Calculated properties

| Crystal | Symmetry | Case | Theory | Deformation potential E_def of the valence band [eV] |
|---|---|---|---|---|
| clinopyroxene MgGeO3 | C2/c | - | strained cells' levels (r2SCAN, without spin-orbit coupling) | 1.8 |
| ordered Cd0.25Zn0.75S | P-43m | - | strained cells' levels (r2SCAN, without spin-orbit coupling) | 1.9 |
| Mg3SeS2 | Cc | - | strained cells' levels (r2SCAN, without spin-orbit coupling) | 2.4 |
| ordered Bi2Te2.5S0.5 | R-3m | temperature: 600, bands: hse06, carriers: holes, doping: 19 | strained cells' levels (r2SCAN, without spin-orbit coupling) | 4.3 |